Q: What does r2SCAN+rVV10 give for Al₃Ti₄ (space group No. 191)?
A: The crystal density is 4.02 g cm⁻³, the E_hull (compound itself excluded from the hull) is 5 meV atom⁻¹, the cohesion energy is 4.81 eV/atom and the Fermi-level density of states is 0.51 per eV per atom.

Task: estimate the r2SCANh result for ordered Sr₀.₂₅Ca₀.₇₅O (space group No. 65).
Answer: theoretical minimum direct energy gap 4.87 eV, crystal density 3.87 g cm⁻³ and E_hull (compound itself excluded from the hull) 29 meV atom⁻¹